First-principles data

- Al<sub>2</sub>GaIn<sub>3</sub>N<sub>6</sub> (Cm), -1% (100) biaxial strain: PBE longest Al–neighbour distance in the first coordination sphere 1.960 Å, strain along the (100) plane normal 0.845 %
- monoclinic CoGe (C2/m), +1.5% biaxial strain in the (001) plane: PBEsol electronic DOS in a window of about ±0.2 eV centered on the Fermi energy 0.621 states/eV per atom
- Ge<sub>4</sub>TaV (Pmc2<sub>1</sub>), +2% uniaxial strain parallel to [001]: r2SCAN electronic DOS in a window of about ±0.4 eV centered on the Fermi energy 0.530 states/eV per atom, strain energy 3.606 meV atom⁻¹, uniaxial normal stress (compression negative) 3.935 GPa
- F<sub>5</sub>LiNa<sub>4</sub> (R-3m): BLYP calculated E<sub>gap</sub> 6.62 eV